DFT results

formula; symmetry; case; experiment; theory; remark; result
radium barium zirconium oxide Ra2BaZrO5; No. 123; -; -; r2SCAN meta-GGA; -; volume 18.9 Å³/atom
chalcopyrite CuAlS2; -; -; -; HSE06+D3; -; magnetic moment 0.00 μB/atom
silver protactinium telluride AgPaTe3; No. 8; -; -; r2SCAN+rVV10; -; formation energy -0.56 eV/atom
neptunium nickel carbide Np2NiC2; No. 139; -; -; r2SCAN meta-GGA; -; "largest atomic moment 2.68 μB; magnetisation 0.91 T; size of the spin polarisation at Fermi level 80 %; lead of parallel spins over the best other order 23 meV per magnetic atom"
PoO2; Fm-3m; Bi on Po's site; -; the study of a defect (r2SCAN, against HSE06's band edges); -; defect's formation energy in mid-gap, under the growth that favours it 0.54 eV
CoPt4CuAl2 intermetallic; No. 38; hydrogen in an interstitial position; -; r2SCAN meta-GGA; -; "binding energy of one added H atom -0.85 eV; volume that one added H atom takes up 2.9 Å³; change of the cell's net moment with one H atom added -0.23 μB"
NaAg2TaTe4; I-42m; -; -; HSE06 hybrid DFT; -; calculated least direct gap 2.04 eV
zirconium palladium antimonide ZrPdSb; No. 62; -; -; r2SCAN meta-GGA; -; formation energy -0.80 eV/atom
LaTh2SbO4; No. 123; -; -; GGA-PBE; -; calculated band gap 0.60 eV
Th3In2Po3; No. 123; -; -; r2SCAN meta-GGA; -; formation energy -0.73 eV/atom
Cu on Pd(100) at −2% strain, at 405 K and 0.02 ML/s; -; -; -; VASP (PBE); -; "terrace barrier 0.631 eV; descent barrier 0.490 eV; log10 of the islands per cm² 12.05; seed left bare at 1 ML 0.561 %; atoms swapped into the seed 0.1 %"
GaAs containing 1.5×10¹⁴ Hg atoms/cm³ and strained by +0.6%; -; -; -; VASP (r2SCAN); the next with an even envelope; splitting to the next level 24.7 meV
NaBiTeO6; No. 149; -; -; HSE06 hybrid DFT; -; calculated band gap 2.94 eV
HgInIO6; No. 150; -; -; HSE06+D3; -; volume 13.0 Å³/atom
ThSiTe; P4/nmm; -; -; r2SCAN+D4; -; formation energy -0.99 eV/atom
V3ReRu4Ge2; R-3m; (0001) surface; -; RPBE; -; adsorption energy of whole N2 in RPBE -0.49 eV
SiNI; No. 29; -; -; r2SCAN+D4; -; formation energy -0.86 eV/atom
Ba3GeO; No. 221; -; -; GGA-PBE; -; magnetic moment 0.00 μB/atom
Mg8Os3SiH18; No. 221; -; -; r2SCAN meta-GGA; -; formation energy -0.38 eV/atom
rock-salt LaSb; No. 225; -; cohesive energy = 913 kJ/mol (heats of formation); r2SCAN+rVV10; -; "density 6.21 g/cm³; cohesive energy 5.03 eV/atom; states at Fermi level 0.07 per eV per atom"
Ba2NiSn3 intermetallic; No. 59; (001) surface plane, spin-paired calculation; -; GGA-PBE; -; surface energy 0.23 J/m2
Cl–Si–O–Si(O)–H surface dimer (strain ε = −1.5%); -; -; -; GGA-PBE; -; strain and crowding energy 0.96 eV per dimer
PbSiTeO6; No. 149; -; -; r2SCAN+rVV10; -; volume 12.9 Å³/atom
Ca3Ni8Cd; R-3m; -; -; r2SCAN meta-GGA; the magnetic order is undecided; magnetic moment 0.21 μB/atom